Hhfac(ads) → hfac(ads) + H(ads) on Rh(100), Hhfac: hexafluoroacetylacetone (enol), hfac: hexafluoroacetylacetonate by r²SCAN+rVV10//rev-vdW-DF2 (remark: the same calculation in rev-vdW-DF2 missed its lab check) => intrinsic activation energy of the surface step, from the adsorbed reactant 0.95 eV, energy of the activated complex relative to the reactant in the gas phase -2.11 eV
β-Si3N4(0001) surface terminated with 6.0 OH and 6.0 NH per nm², band of the antisymmetric Si-N stretch of NH bonded to two Si (mixed with the Si-O stretch of OH bonded to Si; bend of OH bonded to Si; 11 modes per cell), 1.5 nm² cell by rev-vdW-DF2 => mean internuclear distance r of the bonds taking part in the stretch 1.727 Å
amorphous LaAlO3, one He atom, at one cell's lowest site, centred 2.49 Å from the nearest atom of the undisturbed glass, closest contact He to O 2.57 Å by r²SCAN on r²SCAN+rVV10 geometries (remark: not checked against measurements; a learned potential made the glass; a lower site may be missing) => insertion energy (from the gas phase, negative when bound) 0.26 eV
BCl3 adsorbed on bare GaP(110), coverage 0.80 per nm², intact by r²SCAN+rVV10 => shortest interfacial Cl-Ga bond, adsorbate Cl to substrate Ga 2.59 Å, shortest interfacial B-P bond, adsorbate B to substrate P 2.01 Å, largest Δr(B–Cl) upon adsorption 0.172 Å